First-principles data

r2SCAN+rVV10 gives tetrakis(ethylmethylamido)hafnium adsorbed on a full inhibitor layer of pyridine (bound by pyridine → C5H4N* + ½ H2; 4.7 per nm²), less one molecule per cell, on W (110), bare (A = 1.48 nm² per cell) (remark: not checked against measurements) a molecular adsorption energy (negative if bound) of -1.14 eV.

optB88-vdW//r2SCAN+rVV10 gives trichloro(cyclopentadienyl)hafnium adsorbed on amorphous HfO2 with 6.7 OH per nm² (1.19 nm² cell) (remark: not checked against measurements; one patch of a glass that a learned potential made) a molecular adsorption energy (negative if bound) of -2.20 eV.

rev-vdW-DF2//r2SCAN+rVV10 gives tricarbonyl(1,3-cyclohexadiene)ruthenium adsorbed on a full inhibitor layer of butanal (bound by butanal → C4H7O* + ½ H2; 3.8 per nm²) on Ru (0001), bare (A = 1.57 nm² per cell) (remark: not checked against measurements) a molecular adsorption energy (negative if bound) of -0.63 eV.

optB88-vdW//r2SCAN+rVV10 gives bis(cyclopentadienyl)cobalt adsorbed on a full inhibitor layer of acetylacetone (enol) (bound by Hacac → C5H7O2* + ½ H2; 2.7 per nm²) on bare Cu(111) (1.48 nm² cell) (remark: not checked against measurements; the inhibitors move aside, over an unknown barrier) a molecular adsorption energy (negative if bound) of -0.91 eV.

rev-vdW-DF2//r2SCAN+rVV10 gives MoO2Cl2 adsorbed on a full inhibitor layer of hexanethiol (bound by HexSH + OH* → C6H13S* + H2O; 4.5 per nm²) on a-Al2O3 with an OH site density of 7.2 sites/nm² (A = 1.11 nm² per cell) (remark: not checked against measurements; includes a rearrangement of the surface; one patch of a glass that a learned potential made; the slab has a lower form) a molecular adsorption energy (negative if bound) of -0.31 eV.

HSE06-D3(BJ)//r2SCAN+rVV10 predicts that bis(ethylcyclopentadienyl)ruthenium adsorbed on a full inhibitor layer of acetic acid (bound by AcOH + OH* → C2H3O2* + H2O; 0.7 per nm²) on SiOCH model surface of methylated a-SiO2 (2.8 Si-CH3/nm², 1.4 OH/nm²) (A = 1.45 nm² per cell) (remark: not checked against measurements; one patch of a glass that a learned potential made; the slab may have a lower form) has a molecular adsorption energy (negative if bound) of -0.80 eV.

rev-vdW-DF2//r2SCAN+rVV10 gives tetrakis(dimethylamido)hafnium adsorbed on bare (100) face of TiN (A = 1.16 nm² per cell) (remark: not checked against measurements) a molecular adsorption energy (negative if bound) of -2.52 eV.

rev-vdW-DF2//r2SCAN+rVV10 predicts that MoO2Cl2 adsorbed on a full inhibitor layer of (dimethylamino)trimethylsilane (bound by SiMe3(NMe2) → SiC5H14N* + ½ H2; 2.0 per nm²) on Mo (110), bare (A = 1.54 nm² per cell) (remark: not checked against measurements) has a molecular adsorption energy (negative if bound) of -1.51 eV.

HSE06-D3(BJ)//r2SCAN+rVV10 gives RuO4 adsorbed on a full inhibitor layer of butylamine (bound by BuNH2 → C4H11N*; 1.7 per nm²), less one molecule per cell, on a-Si3N4 slab terminated by NH2 (4.3 nm⁻²) and NH (4.3 nm⁻²) (A = 1.16 nm² per cell) (remark: not checked against measurements; a better pose may have been missed; one patch of a glass that a learned potential made; the adsorbed precursor is ionized, so this holds only at about one per cell; the slab has a lower form) a molecular adsorption energy (negative if bound) of -0.79 eV.

r2SCAN+rVV10 gives bis(cyclopentadienyl)dimethylhafnium adsorbed on a-Ta2O5 with an OH site density of 4.7 sites/nm² (A = 1.27 nm² per cell) (remark: not checked against measurements; one patch of a glass that a learned potential made; the slab has a lower form) a molecular adsorption energy (negative if bound) of -1.39 eV.